First-principles data

Compound; Space group; Functional; Result
La4P3; R-3m; r²SCAN+rVV10; "density 5.00 g/cm³; cohesive energy 5.46 eV/atom"
La2SnI2; R-3m; rev-vdW-DF2; "density 5.45 g/cm³; energy above competing phases -7 meV/atom"
Nb5B2P; I4/mcm; r²SCAN; "density 7.74 g/cm³; cohesive energy 6.84 eV/atom; states at Fermi level 0.214 per eV per atom"
LiAgIn2Te4; P222_1; r²SCAN; "density 5.26 g/cm³; energy above competing phases 0 meV/atom; cohesive energy 2.87 eV/atom"